Calculated properties

| formula | system | method | remark | result |
|---|---|---|---|---|
| single gas-phase pair of neutral Fe and Ru atoms | lowest state found, φ defined by V(r) = (Z_1Z_2e²/4πε_0r)φ(r) | scalar-relativistic r2SCAN | not checked against measurements | screening function φ(0.25 Å) 0.176; screening function φ(0.3 Å) 0.136; screening function φ(0.35 Å) 0.106; screening function φ(0.4 Å) 0.0843; screening function φ(0.45 Å) 0.0677; screening function φ(0.5 Å) 0.0551 |
| organosilicate glass (SiCOH) with one methyl group to three Si (modelled as Si30C10O55H30) | reaction Si-O + H2O → Si-OH + H-O of one molecule with one Si-O bond, at one 1.63 Å bond picked for a low product, with the attacked Si bonded to 3 O and 1 C, and the leaving O to 2 Si at an angle of 151° to the bond, before the molecule comes | r2SCAN+rVV10 | the glass is a bond-switching model | attacked-Si Bader charge 3.15 e; Bader effective charge of the departing O atom -1.65 e |
| H-loss channel forming Mo(CO)⁻ in DEA to gaseous MoH(CO) | - | PBE0-D3(BJ)//ωB97X-D3(BJ) | not checked against measurements; a ground state's spin is unsure | thermochemical threshold E_th(0 K) 1.93 eV |
| the reaction acac* + N2H4* → Hacac* + NH2NH* on Rh(211) | Hacac: acetylacetone (enol), acac: acetylacetonate | rev-vdW-DF2 | this method missed its lab check; a lower minimum lies just before the saddle | reaction barrier referenced to the separately adsorbed reactants 0.41 eV |